When spinel Fe$_{2}$GaO$_{4}$ is calculated with PBEsol (remark: doubtful), the density of states within about 0.4 eV of the Fermi level is 0.417 states/eV per atom and the spin polarisation near the Fermi level is -82.73 %.
When an arsenic dopant on a silicon site (site 1 of 8) in Pt1 Si8 Ti7 (Pm) (1 out of 16) is calculated with r2SCAN, the density of states within about 0.4 eV of the Fermi level is 0.535 states/eV per atom.
We ran LDA on a neutral molybdenum vacancy in C5 Mo1 Si4 (P3m1) (40-atom simulation cell) (remark: doubtful: the average over energy may be far from the value at the Fermi level itself, and can even change the other way) and found that its density of states within about 0.4 eV of the Fermi level is 0.175 states/eV per atom.
When As1 Co1 Li1 (P4/nmm) is calculated with PW91 (remark: doubtful), the density of states within about 0.4 eV of the Fermi level is 0.629 states/eV per atom.
When Lu substituting for La in La2BiO2 (I4/mmm) (10% Lu) is calculated with PBEsol, the density of states within about 0.4 eV of the Fermi level is 0.172 states/eV per atom.
When an arsenic dopant on a tin site in Ge7 Sn1 (Pmm2) (1 out of 4) is calculated with PBE (remark: doubtful), the density of states within about 0.4 eV of the Fermi level is 0.127 states/eV per atom.
When C substituting for N in HfZrN2 (P-6m2) (5.56% C) is calculated with PBE, the density of states within about 0.4 eV of the Fermi level is 0.261 states/eV per atom.
When a titanium dopant on a hafnium site in Hf1 Ni2 Si2 (I4/mmm) (1 out of 5) is calculated with PBEsol, the density of states within about 0.4 eV of the Fermi level is 0.558 states/eV per atom.
We ran MS2 on a neutral gallium interstitial in C1 Ga2 O1 (P3m1) (36-atom simulation cell) and found that its density of states within about 0.4 eV of the Fermi level is 0.057 states/eV per atom.
When Co1 Ni2 Si6 (Immm) is calculated with PBEsol, the density of states within about 0.4 eV of the Fermi level is 0.170 states/eV per atom.
When a tellurium dopant on a phosphorus site in diiridium phosphide (Fm$\bar{3}$m) (1 out of 8) is calculated with rSCAN, the density of states within about 0.4 eV of the Fermi level is 0.271 states/eV per atom.
We ran r2SCAN on Al substituting for In in LuAu2In (Fm-3m) (25% Al) and found that its density of states within about 0.4 eV of the Fermi level is 0.343 states/eV per atom.
We ran r2SCAN on a silicon dopant on a boron site (site 1 of 5) in Al3 As8 B5 (Cm) (20% Si substitution) and found that its density of states within about 0.4 eV of the Fermi level is 0.142 states/eV per atom.
When W substituting for Mo in MoVS4 (P-6m2) (1 in 4) is calculated with PBE+D3(BJ), the density of states within about 0.4 eV of the Fermi level is 0.293 states/eV per atom, the spin polarisation near the Fermi level is -19.19 %, the net spin moment of the cell is 2.995 μB and the largest spin moment on one atom is 0.695 μB.
We ran PBE on a zirconium dopant on a titanium site (site 3 of 3) in Cu1 Ti1 (Amm2) (16.7% Zr substitution) and found that its density of states within about 0.4 eV of the Fermi level is 0.996 states/eV per atom.
When a molybdenum dopant on a niobium site in C3 Hf1 Nb1 Ta1 (I4mm) (1 out of 5) is calculated with r2SCAN, the density of states within about 0.4 eV of the Fermi level is 0.291 states/eV per atom.